First-principles data

crystal  symmetry  theory  result
Zn3LaCa  Cmcm  DFT-r2SCAN  elastic tensor component C11 39.2 GPa; elastic tensor component C12 31.9 GPa; elastic tensor component C13 35.4 GPa; elastic tensor component C22 73.2 GPa; elastic tensor component C23 36.8 GPa; elastic tensor component C33 90.7 GPa
CuYS2  P2_12_12_1  DFT-r2SCAN  elastic tensor component C44 40.4 GPa; elastic tensor component C55 45.3 GPa; elastic tensor component C66 45.0 GPa